First-principles data

We ran PBEsol on a sheet of Co1 Nb1 Te2 and found that its wavenumber of the lowest-lying optical phonon at the Brillouin zone centre (negative if imaginary) is 39.41 cm^-1. When Ga1 In1 Se2 (space group P4/mmm) is calculated with PET-OMAD-S (machine-learned potential), the wavenumber of the lowest-lying optical phonon at the Brillouin zone centre (negative if imaginary) is 42.87 cm^-1.